DFT results

formula & space group & system & method & remark & result & experiment \\
\hline
GaS & P63/mmc & started as NiAs type & LDA & - & near-Fermi-level density of states (DOS, window half-width ≈ 0.2 eV) 0.295 states/eV per atom; ⟨v_F⟩ 7.642 10⁵ m/s & - \\
BaFe₂NbO₆ & #146 & - & SCAN & - & near-Fermi-level density of states (DOS, window half-width ≈ 0.2 eV) 0.661 states/eV per atom; maximum site-projected spin moment 3.792 μB & - \\
EuMg₂Bi₂ & #164 & - & PBE & doubtful & near-Fermi-level density of states (DOS, window half-width ≈ 0.2 eV) 0.232 states/eV per atom; DOS spin polarization near E_F 91.53 % & - \\
LuNbSe₆ & #6 & at 4 GPa & LDA & - & near-Fermi-level density of states (DOS, window half-width ≈ 0.2 eV) 0.261 states/eV per atom & - \\
full-Heusler VFe₂Al & - & - & WC & doubtful & near-Fermi-level density of states (DOS, window half-width ≈ 0.2 eV) 0.089 states/eV per atom & - \\
Cr3NiAs4 & P-3m1 & - & LAK & - & near-Fermi-level density of states (DOS, window half-width ≈ 0.2 eV) 0.264 states/eV per atom; DOS spin polarization near E_F 73.32 %; maximum site-projected spin moment 3.343 μB & - \\
Li₂Sn₂C₃ & #160 & +1.6% biaxial strain in the (0001) plane, other dimensions held & PBE+D3 & - & near-Fermi-level density of states (DOS, window half-width ≈ 0.2 eV) 0.346 states/eV per atom & - \\
NiZrP₂ & #129 & - & TPSS & - & near-Fermi-level density of states (DOS, window half-width ≈ 0.2 eV) 0.396 states/eV per atom & - \\
Hf₄Mo₂BN & #164 & - & PBEsol & - & near-Fermi-level density of states (DOS, window half-width ≈ 0.2 eV) 0.933 states/eV per atom & - \\
Pt₆ZnSn & #123 & +1.2% uniaxial strain along [001] & PBEsol & - & near-Fermi-level density of states (DOS, window half-width ≈ 0.2 eV) 0.693 states/eV per atom; energy difference ΔE with respect to the unstrained lattice 1.153 meV atom⁻¹; applied uniaxial stress (σ > 0 for tension) 1.980 GPa & - \\
NbMo₂CrN₄ & #164 & - & LDA & - & near-Fermi-level density of states (DOS, window half-width ≈ 0.2 eV) 0.430 states/eV per atom & - \\
Pt (platinum) & - & - & r²SCAN & - & near-Fermi-level density of states (DOS, window half-width ≈ 0.2 eV) 1.790 states/eV per atom; ⟨v_F⟩ 4.207 10⁵ m/s; arithmetic mean of the Voigt and Reuss shear moduli 48.46 GPa; VRH Young's modulus 137.1 GPa; C11 318.1 GPa; C12 239.5 GPa & shear modulus 61 GPa (polycrystal, 291 K, pure, cast), Young's modulus 167 GPa (polycrystal, drawn), C11 347 GPa (fcc), C12 250.7 GPa (single crystal, 300 K) \\
SiC & Cm & -0.8% uniaxial strain along [010] & LDA & - & near-Fermi-level density of states (DOS, window half-width ≈ 0.2 eV) 0.222 states/eV per atom & - \\
RuCoSi₄ & #166 & - & MS2 & - & near-Fermi-level density of states (DOS, window half-width ≈ 0.2 eV) 0.324 states/eV per atom & - \\
TiAl (titanium aluminide) & #221 & on the lattice of ScAl & PBEsol+U & - & near-Fermi-level density of states (DOS, window half-width ≈ 0.2 eV) 1.477 states/eV per atom; ⟨v_F⟩ 2.402 10⁵ m/s & - \\
TiVO₄ & #119 & started as F222 & PBEsol & - & near-Fermi-level density of states (DOS, window half-width ≈ 0.2 eV) 0.515 states/eV per atom; DOS spin polarization near E_F 88.85 %; maximum site-projected spin moment 0.720 μB; structural energy difference relative to the Pmn21 form -36.50 meV atom⁻¹ & - \\